## Ir5VSc2B2 (P4/mbm, tetragonal)
r²SCAN results
B 2p PDOS per atom integrated over occupied states: 2.6
band center ε_2p − EF of occupied B states: -5.63 eV

## AcCN2Cl (P21/m, monoclinic)
r²SCAN results
N 2p PDOS per atom integrated over occupied states: 3.8
DOS-weighted average of E − E_VBM over occupied N 2p states: -2.75 eV
Cl 3p PDOS per atom integrated over occupied states: 5.3
DOS-weighted average of E − E_VBM over occupied Cl 3p states: -2.61 eV

## CuPSe3 (P42/mnm)
r²SCAN results
Cu 3d PDOS per atom integrated over occupied states: 9.7
DOS-weighted average of E − E_VBM over occupied Cu 3d states: -1.89 eV
P 3p PDOS per atom integrated over occupied states: 3.0
Se 4p PDOS per atom integrated over occupied states: 4.4
DOS-weighted average of E − E_VBM over occupied Se 4p states: -3.39 eV

## AlAu2La8 (Imm2, orthorhombic)
r²SCAN results
Al 3p PDOS per atom integrated over occupied states: 2.1
band center ε_3p − EF of occupied Al states: -1.37 eV

## Y3MgPd2CuAl2 (Amm2)
r²SCAN results
Al 3p PDOS per atom integrated over occupied states: 2.5
band center ε_3p − EF of occupied Al states: -2.48 eV

## Al2ScLa (P4/mmm, tetragonal)
r²SCAN results
La 5d PDOS per atom integrated over occupied states: 2.4
band center ε_5d − EF of occupied La states: -1.88 eV
La 4f PDOS per atom integrated over occupied states: 0.2
band center ε_4f − EF of occupied La states: -1.07 eV
Sc 3d PDOS per atom integrated over occupied states: 1.9
band center ε_3d − EF of occupied Sc states: -1.79 eV

## Zn2Cu3Ca4P5 (P63/mmc, hexagonal)
r²SCAN results
Cu 3d PDOS per atom integrated over occupied states: 9.8
DOS-weighted average of E − E_VBM over occupied Cu 3d states: -3.80 eV
Zn 3d PDOS per atom integrated over occupied states: 10
DOS-weighted average of E − E_VBM over occupied Zn 3d states: -8.33 eV
P 3p PDOS per atom integrated over occupied states: 4.8
DOS-weighted average of E − E_VBM over occupied P 3p states: -3.74 eV

## MnZn2K3F9 (P4/mmm, tetragonal)
r2SCAN+U results
F 2p PDOS per atom integrated over occupied states: 5.8
DOS-weighted average of E − E_VBM over occupied F 2p states: -4.44 eV

## Cs5SbSe4Br2 (Amm2, orthorhombic)
r2SCAN+rVV10 results
Cs 5p PDOS per atom integrated over occupied states: 6.0
DOS-weighted average of E − E_VBM over occupied Cs 5p states: -7.84 eV
Sb 5s PDOS per atom integrated over occupied states: 1.4
DOS-weighted average of E − E_VBM over occupied Sb 5s states: -9.86 eV
Sb 5p PDOS per atom integrated over occupied states: 2.6
Se 4p PDOS per atom integrated over occupied states: 4.9

## InAg2GdO4 (P-3m1, trigonal)
r²SCAN results
Ag 4d PDOS per atom integrated over occupied states: 9.7
DOS-weighted average of E − E_VBM over occupied Ag 4d states: -2.59 eV
Gd 5d PDOS per atom integrated over occupied states: 1.2
DOS-weighted average of E − E_VBM over occupied Gd 5d states: -3.00 eV
Gd 4f PDOS per atom integrated over occupied states: 7.1
DOS-weighted average of E − E_VBM over occupied Gd 4f states: -2.36 eV

## Tl2SeHCl (P21/m, monoclinic)
r2SCAN+rVV10 results
Tl 6s PDOS per atom integrated over occupied states: 1.9
DOS-weighted average of E − E_VBM over occupied Tl 6s states: -4.30 eV
Tl 6p PDOS per atom integrated over occupied states: 0.9
H 1s PDOS per atom integrated over occupied states: 0.6
DOS-weighted average of E − E_VBM over occupied H 1s states: -4.88 eV
Se 4p PDOS per atom integrated over occupied states: 4.4

## Rh3Se4 (P-1)
r²SCAN results
Rh 4d PDOS per atom integrated over occupied states: 8.1
band center ε_4d − EF of occupied Rh states: -2.98 eV
Se 4p PDOS per atom integrated over occupied states: 4.2
band center ε_4p − EF of occupied Se states: -4.48 eV

## La12Ni5Sn (Immm)
r²SCAN results
Sn 5s PDOS per atom integrated over occupied states: 1.4
band center ε_5s − EF of occupied Sn states: -7.16 eV
Sn 5p PDOS per atom integrated over occupied states: 3.0
band center ε_5p − EF of occupied Sn states: -1.81 eV

## C24H12B2N4S4 (P-1, triclinic)
r2SCAN+rVV10 results
N 2p PDOS per atom integrated over occupied states: 3.4
DOS-weighted average of E − E_VBM over occupied N 2p states: -3.95 eV
S 3p PDOS per atom integrated over occupied states: 4.0
DOS-weighted average of E − E_VBM over occupied S 3p states: -3.07 eV

## GaAu4Ag3 (Immm, orthorhombic)
r²SCAN results
Ga 4p PDOS per atom integrated over occupied states: 2.5
band center ε_4p − EF of occupied Ga states: -4.11 eV

## Sr2Cu3AgAs4 (P-4m2)
r²SCAN results
Cu 3d PDOS per atom integrated over occupied states: 9.7
band center ε_3d − EF of occupied Cu states: -3.06 eV
Ag 4d PDOS per atom integrated over occupied states: 9.8
band center ε_4d − EF of occupied Ag states: -5.01 eV
As 4s PDOS per atom integrated over occupied states: 1.8
band center ε_4s − EF of occupied As states: -11.03 eV